Calculated properties

crystal, system, method, remark, total electron impact ionisation cross-section at 70 eV [Å²], total electron impact ionisation cross-section at 100 eV [Å²], total electron impact ionisation cross-section at 200 eV [Å²], total electron impact ionisation cross-section at 500 eV [Å²], total electron impact ionisation cross-section at 1000 eV [Å²]
gaseous IrH(CO), name: carbonylhydridoiridium, binary-encounter-Bethe (BEB) theory on Hartree-Fock orbitals with an ωB97M-V threshold, not checked against measurements; Hartree-Fock's electronic state may differ from DFT's, 9.78, 9.60, 7.82, 4.72, 2.89
gaseous Mg(SMe)2, name: bis(methanethiolato)magnesium, binary-encounter-Bethe (BEB) theory on Hartree-Fock orbitals with an ωB97M-V threshold, not checked against measurements, 16.7, 15.5, 11.6, 6.49, 3.85
gaseous NiCl2(NHMe2), name: dichloro(dimethylamine)nickel, binary-encounter-Bethe (BEB) theory on Hartree-Fock orbitals with an ωB97M-V threshold, not checked against measurements; its ionization threshold is unsure; Hartree-Fock's electronic state may differ from DFT's, 16.3, 16.1, 13.1, 7.96, 4.92
gaseous IrCl2Br, name: bromodichloroiridium, binary-encounter-Bethe (BEB) theory on Hartree-Fock orbitals with an ωB97M-V threshold, not checked against measurements; Hartree-Fock's electronic state may differ from DFT's, 14.2, 13.8, 10.9, 6.36, 3.85
gaseous B(SH), name: (sulfanyl)boron, binary-encounter-Bethe (BEB) theory on Hartree-Fock orbitals with an ωB97M-V threshold, not checked against measurements, 6.02, 5.61, 4.18, 2.34, 1.39
gaseous AlCpCl2, name: dichloro(cyclopentadienyl)aluminium, binary-encounter-Bethe (BEB) theory on Hartree-Fock orbitals with an ωB97M-V threshold, not checked against measurements, 18.8, 18.1, 14.1, 8.17, 4.92
gaseous GeMeF, name: fluoro(methyl)germanium, binary-encounter-Bethe (BEB) theory on Hartree-Fock orbitals with an ωB97M-V threshold, not checked against measurements, 7.04, 6.90, 5.55, 3.31, 2.02
gaseous RuO(OH), name: hydroxooxoruthenium, binary-encounter-Bethe (BEB) theory on Hartree-Fock orbitals with an ωB97M-V threshold, not checked against measurements; Hartree-Fock's electronic state may differ from DFT's; a ground state's spin is unsure, 7.94, 8.09, 6.95, 4.36, 2.72
gaseous TeCl(NHMe), name: chloro(methylamido)tellurium, binary-encounter-Bethe (BEB) theory on Hartree-Fock orbitals with an ωB97M-V threshold, not checked against measurements, 13.0, 12.4, 9.48, 5.41, 3.24
gaseous InOI, name: iodooxoindium, binary-encounter-Bethe (BEB) theory on Hartree-Fock orbitals with an ωB97M-V threshold, not checked against measurements, 10.6, 10.2, 8.20, 4.92, 3.03
gaseous W(CO)4, name: tetracarbonyltungsten, binary-encounter-Bethe (BEB) theory on Hartree-Fock orbitals with an ωB97M-V threshold, not checked against measurements; Hartree-Fock's electronic state may differ from DFT's, 16.1, 16.2, 13.5, 8.29, 5.12
gaseous ZnF(acac), name: (acetylacetonato)fluorozinc, binary-encounter-Bethe (BEB) theory on Hartree-Fock orbitals with an ωB97M-V threshold, not checked against measurements, 15.5, 16.0, 13.9, 8.89, 5.62
gaseous Ni(EtCp)F, name: (ethylcyclopentadienyl)fluoronickel, binary-encounter-Bethe (BEB) theory on Hartree-Fock orbitals with an ωB97M-V threshold, not checked against measurements; its ionization threshold is unsure; Hartree-Fock's electronic state may differ from DFT's, 17.7, 17.8, 15.0, 9.36, 5.84
gaseous SnMe3(iPr), name: isopropyltrimethyltin, binary-encounter-Bethe (BEB) theory on Hartree-Fock orbitals with an ωB97M-V threshold, not checked against measurements, 21.1, 20.3, 15.7, 9.05, 5.44
gaseous InCl(PH3), name: chloro(phosphine)indium, binary-encounter-Bethe (BEB) theory on Hartree-Fock orbitals with an ωB97M-V threshold, not checked against measurements, 12.4, 11.8, 9.10, 5.31, 3.23
gaseous ScCl2I, name: dichloroiodoscandium, binary-encounter-Bethe (BEB) theory on Hartree-Fock orbitals with an ωB97M-V threshold, not checked against measurements; Hartree-Fock's electronic state may differ from DFT's, 14.2, 13.4, 10.1, 5.76, 3.45